Computed values

| Crystal | Space group | Case | Functional | Result |
|---|---|---|---|---|
| trigonal SrCuO6I | P312 | - | DFT (PBEsol) | heat of formation -1.1 eV per atom |
| tetragonal TaWRu6 intermetallic | P4/mmm | neutral Ta antisite on the W site, supercell size: 32 atoms | HSE06 hybrid DFT | N(E) within ~0.4 eV of E_F 0.827 states/eV per atom |